- VBAsO [P4/nmm]: r²SCAN magnetic moment per atom 0.00 μ_B/atom
- NbMnPd4 [C2/m]: r²SCAN magnetic moment per atom 0.00 μ_B/atom
- ordered LaGe0.5Si0.5 [Amm2]: r²SCAN magnetic moment per atom 0.00 μ_B/atom
- LaCo4Si [Cmmm]: r²SCAN magnetic moment per atom 0.00 μ_B/atom
- Ti4Ta2Nb5 [P-1]: r²SCAN magnetic moment per atom 0.18 μ_B/atom
- Fe2Pd3 [Cmcm]: r²SCAN magnetic moment per atom 1.51 μ_B/atom
- Cs2EuCl5 [Pnma]: r2SCAN+rVV10 magnetic moment per atom 0.75 μ_B/atom
- Ti2VAuN [P4/mmm]: r²SCAN magnetic moment per atom 0.00 μ_B/atom
- Sc6SiTe2 [Pnma]: r²SCAN magnetic moment per atom 0.00 μ_B/atom
- Y2ScZr [Amm2]: r²SCAN magnetic moment per atom 0.00 μ_B/atom
- TlSrNpBr6 [P-31c]: r2SCAN+rVV10 magnetic moment per atom 0.00 μ_B/atom
- CaMnAl4 [Pmma]: r²SCAN magnetic moment per atom 0.41 μ_B/atom
- BaCe2CoS5 [I4/mcm]: r²SCAN magnetic moment per atom 0.00 μ_B/atom
- ScTi2N [Cmmm]: r²SCAN magnetic moment per atom 0.00 μ_B/atom
- Ni4Pd2Pt3 [C2/m]: r²SCAN magnetic moment per atom 0.58 μ_B/atom
- Ba2Rh3O9 [I23]: r²SCAN magnetic moment per atom 0.36 μ_B/atom
- FeBr2Cl [Imm2]: r2SCAN+U+rVV10 magnetic moment per atom 0.00 μ_B/atom
- Sc4NiRu2Sn [R-3m]: r²SCAN magnetic moment per atom 0.09 μ_B/atom
- Cu2BrCl3 [C2/m]: r2SCAN+rVV10 magnetic moment per atom 0.00 μ_B/atom
- RbOsH2Cl8 [P-1]: r2SCAN+rVV10 magnetic moment per atom 0.00 μ_B/atom
- Hf3NbZn8 [R3m]: r²SCAN magnetic moment per atom 0.00 μ_B/atom
- NiPdRhS4 [Imma]: r²SCAN magnetic moment per atom 0.00 μ_B/atom
- AlSnIrO6 [P-31c]: r²SCAN magnetic moment per atom 0.00 μ_B/atom
- Sc2FeRu5Si2 [P4/mbm]: r²SCAN magnetic moment per atom 0.00 μ_B/atom
- PbPuF6 [R-3m]: r²SCAN magnetic moment per atom 0.50 μ_B/atom
- NiPdCu2 [P4/mmm]: r²SCAN magnetic moment per atom 0.00 μ_B/atom
- Sc4SnBiO [Cmcm]: r²SCAN magnetic moment per atom 0.01 μ_B/atom
- TlInUCl6 [P-31c]: r2SCAN+U magnetic moment per atom 0.22 μ_B/atom
- KFe2I8 [C2/m]: r2SCAN+U+rVV10 magnetic moment per atom 0.00 μ_B/atom
- Yb5Rh4Ge10 [P4/mbm]: r²SCAN magnetic moment per atom 0.00 μ_B/atom
- CaPu2B10O19 [C2]: r2SCAN+U magnetic moment per atom 0.31 μ_B/atom
- Co3RhIr12 [P4/mmm]: r²SCAN magnetic moment per atom 0.00 μ_B/atom